DFT results

[GGA-PBEsol] SnCuO2 (P4/nmm, #129): calculated electronic band gap = 0.00 eV
[HSE] Hf3Si3N8 (Imm2): calculated electronic band gap = 2.40 eV
[HSE03] ordered Zr0.25Ti0.75O2 (P2/m, #10): calculated electronic band gap = 3.21 eV
[HSE] ordered Hf0.5Ti0.5S3, 2D form, -2% biaxial strain in its plane: calculated electronic band gap = 1.19 eV